Simulation summary

monoclinic Li₃Cd₂IrO₆ (lithium cadmium iridium oxide) (space group C2/m) by DFT-r2SCAN => ħω_p 1.01 eV, root-mean-square Fermi velocity 1.87 ×10⁵ m/s, ρ0λ product 94.5 ×10⁻¹⁶ Ω m², ωp,min 0.05 eV, maximum Drude plasma frequency 1.43 eV, best-axis ρλ 48.4 ×10⁻¹⁶ Ω m²
monoclinic Ba₃AuIn₂ intermetallic (space group C2/c) by DFT-r2SCAN => ħω_p 1.72 eV, root-mean-square Fermi velocity 2.67 ×10⁵ m/s, ρ0λ product 47.6 ×10⁻¹⁶ Ω m², ωp,min 1.21 eV, maximum Drude plasma frequency 2.25 eV, best-axis ρλ 29.9 ×10⁻¹⁶ Ω m²
tetragonal Zr₂CuZn intermetallic (space group P4/mmm) by DFT-r2SCAN => ħω_p 3.90 eV, root-mean-square Fermi velocity 3.10 ×10⁵ m/s, ρ0λ product 11.1 ×10⁻¹⁶ Ω m², ωp,min 3.87 eV, maximum Drude plasma frequency 3.95 eV, best-axis ρλ 10.5 ×10⁻¹⁶ Ω m²
rhombohedral Ba₂Rh₃Sn intermetallic (space group R3̄m) by DFT-r2SCAN => ħω_p 3.62 eV, root-mean-square Fermi velocity 4.62 ×10⁵ m/s, ρ0λ product 19.3 ×10⁻¹⁶ Ω m², ωp,min 3.47 eV, maximum Drude plasma frequency 3.92 eV, best-axis ρλ 17.4 ×10⁻¹⁶ Ω m²
monoclinic MgPt₆B₃ (magnesium platinum boride) (space group Cm) by DFT-r2SCAN => ħω_p 3.46 eV, root-mean-square Fermi velocity 5.08 ×10⁵ m/s, ρ0λ product 22.8 ×10⁻¹⁶ Ω m², ωp,min 2.64 eV, maximum Drude plasma frequency 4.60 eV, best-axis ρλ 13.6 ×10⁻¹⁶ Ω m²
tetragonal Y₂Sc₂Si₂C (space group I4/mmm) by DFT-r2SCAN => ħω_p 1.16 eV, root-mean-square Fermi velocity 4.52 ×10⁵ m/s, ρ0λ product 181 ×10⁻¹⁶ Ω m², ωp,min 0.92 eV, maximum Drude plasma frequency 1.53 eV, best-axis ρλ 115 ×10⁻¹⁶ Ω m²
orthorhombic Y₂Cu₃Zn intermetallic (space group Fmmm) by DFT-r2SCAN => ħω_p 5.07 eV, root-mean-square Fermi velocity 5.04 ×10⁵ m/s, ρ0λ product 10.7 ×10⁻¹⁶ Ω m², ωp,min 4.62 eV, maximum Drude plasma frequency 5.39 eV, best-axis ρλ 10.4 ×10⁻¹⁶ Ω m²
B2 AuZn (space group Pm3̄m) by DFT-r2SCAN => ħω_p 9.66 eV, root-mean-square Fermi velocity 15.7 ×10⁵ m/s, ρ0λ product 8.26 ×10⁻¹⁶ Ω m²
Sc5Sb (space group Cmmm) by DFT-r2SCAN => ħω_p 2.40 eV, root-mean-square Fermi velocity 2.38 ×10⁵ m/s, ρ0λ product 22.2 ×10⁻¹⁶ Ω m², ωp,min 2.37 eV, maximum Drude plasma frequency 2.45 eV, best-axis ρλ 20.1 ×10⁻¹⁶ Ω m²
tetragonal TiTa₄Ir₅ intermetallic (space group P4/mmm) by DFT-r2SCAN => ħω_p 6.28 eV, root-mean-square Fermi velocity 5.85 ×10⁵ m/s, ρ0λ product 7.96 ×10⁻¹⁶ Ω m², ωp,min 5.17 eV, maximum Drude plasma frequency 6.77 eV, best-axis ρλ 6.76 ×10⁻¹⁶ Ω m²
monoclinic CrCoP₂ (chromium cobalt phosphide) (space group P2₁/m) by DFT-r2SCAN => ħω_p 2.63 eV, root-mean-square Fermi velocity 2.55 ×10⁵ m/s, ρ0λ product 19.9 ×10⁻¹⁶ Ω m², ωp,min 2.02 eV, maximum Drude plasma frequency 3.46 eV, best-axis ρλ 10.9 ×10⁻¹⁶ Ω m²
orthorhombic Ba₂MgBi₃ intermetallic (space group Pnma) by r2SCAN+rVV10 => ħω_p 2.11 eV, root-mean-square Fermi velocity 4.38 ×10⁵ m/s, ρ0λ product 50.6 ×10⁻¹⁶ Ω m², ωp,min 0.93 eV, maximum Drude plasma frequency 3.21 eV, best-axis ρλ 23.8 ×10⁻¹⁶ Ω m²
monoclinic SrAlSn₂ intermetallic (space group P2₁/m) by DFT-r2SCAN => ħω_p 4.29 eV, root-mean-square Fermi velocity 9.94 ×10⁵ m/s, ρ0λ product 30.9 ×10⁻¹⁶ Ω m², ωp,min 1.21 eV, maximum Drude plasma frequency 6.05 eV, best-axis ρλ 16.9 ×10⁻¹⁶ Ω m²
tetragonal ScTiS (scandium titanium sulfide) (space group P4/nmm) by DFT-r2SCAN => ħω_p 1.54 eV, root-mean-square Fermi velocity 2.71 ×10⁵ m/s, ρ0λ product 65.2 ×10⁻¹⁶ Ω m²
Y2Co15Ni2 (space group R-3m) by DFT-r2SCAN => ħω_p 3.56 eV, root-mean-square Fermi velocity 2.71 ×10⁵ m/s, ρ0λ product 16.0 ×10⁻¹⁶ Ω m², ωp,min 3.50 eV, maximum Drude plasma frequency 3.68 eV, best-axis ρλ 14.8 ×10⁻¹⁶ Ω m²
La5Ga4 (space group C2/m) by DFT-r2SCAN => ħω_p 1.99 eV, root-mean-square Fermi velocity 2.38 ×10⁵ m/s, ρ0λ product 32.6 ×10⁻¹⁶ Ω m², ωp,min 1.58 eV, maximum Drude plasma frequency 2.18 eV, best-axis ρλ 28.0 ×10⁻¹⁶ Ω m²
orthorhombic Sc₇S (scandium sulfide) (space group Cmcm) by DFT-r2SCAN => ħω_p 1.56 eV, root-mean-square Fermi velocity 1.77 ×10⁵ m/s, ρ0λ product 39.1 ×10⁻¹⁶ Ω m², ωp,min 0.67 eV, maximum Drude plasma frequency 2.52 eV, best-axis ρλ 15.7 ×10⁻¹⁶ Ω m²
tetragonal Co₂Ni₉Ir intermetallic (space group P4/mmm) by DFT-r2SCAN => ħω_p 5.52 eV, root-mean-square Fermi velocity 3.36 ×10⁵ m/s, ρ0λ product 7.40 ×10⁻¹⁶ Ω m², ωp,min 5.39 eV, maximum Drude plasma frequency 5.58 eV, best-axis ρλ 7.17 ×10⁻¹⁶ Ω m²
Y8AuGe5 (space group I-4) by DFT-r2SCAN => ħω_p 1.36 eV, root-mean-square Fermi velocity 1.80 ×10⁵ m/s, ρ0λ product 53.5 ×10⁻¹⁶ Ω m², ωp,min 1.19 eV, maximum Drude plasma frequency 1.43 eV, best-axis ρλ 45.5 ×10⁻¹⁶ Ω m²
tetragonal Cr₃Ir₅ intermetallic (space group I4/mmm) by DFT-r2SCAN => ħω_p 4.44 eV, root-mean-square Fermi velocity 3.95 ×10⁵ m/s, ρ0λ product 10.6 ×10⁻¹⁶ Ω m², ωp,min 2.90 eV, maximum Drude plasma frequency 5.03 eV, best-axis ρλ 8.35 ×10⁻¹⁶ Ω m²
EuMg5Sb4 (space group P-3m1) by r2SCAN+rVV10 => ħω_p 0.48 eV, root-mean-square Fermi velocity 1.99 ×10⁵ m/s, ρ0λ product 548 ×10⁻¹⁶ Ω m², ωp,min 0.30 eV, maximum Drude plasma frequency 0.55 eV, best-axis ρλ 416 ×10⁻¹⁶ Ω m²
tetragonal TiRhPtSn intermetallic (space group I4̄m2) by DFT-r2SCAN => ħω_p 2.82 eV, root-mean-square Fermi velocity 4.45 ×10⁵ m/s, ρ0λ product 30.2 ×10⁻¹⁶ Ω m², ωp,min 2.59 eV, maximum Drude plasma frequency 2.92 eV, best-axis ρλ 27.9 ×10⁻¹⁶ Ω m²
trigonal Sc₃Mg₂Al intermetallic (space group P3̄m1) by DFT-r2SCAN => ħω_p 3.69 eV, root-mean-square Fermi velocity 3.64 ×10⁵ m/s, ρ0λ product 14.1 ×10⁻¹⁶ Ω m²
monoclinic Zr₂V₄Al₃N₃ (zirconium vanadium aluminum nitride) (space group C2/c) by DFT-r2SCAN => ħω_p 1.61 eV, root-mean-square Fermi velocity 1.56 ×10⁵ m/s, ρ0λ product 33.2 ×10⁻¹⁶ Ω m², ωp,min 1.12 eV, maximum Drude plasma frequency 1.86 eV, best-axis ρλ 24.8 ×10⁻¹⁶ Ω m²